DFT-r2SCAN predicts that neutral interstitial Li in cubic Na3OCl (Pm-3m) (35-atom cell, from the pure elements) (remark: doubtful: it includes the strain energy of another functional's geometry) has a formation enthalpy of 2.2 eV. DFT-PBE predicts that a neutral Ag antisite on the Pt site in rhombohedral PtAgCu3 (R3m) (35-atom cell, from the pure elements) has a formation enthalpy of 0.6 eV. DFT-PBEsol predicts that a neutral vacancy on the N sublattice in WC-type niobium mononitride (36-atom cell, N-rich) has a formation enthalpy of 4.8 eV. DFT-PBEsol predicts that a neutral vacancy on the Sr sublattice in cubic STO (35-atom cell, from the pure elements) has a formation enthalpy of 8.8 eV.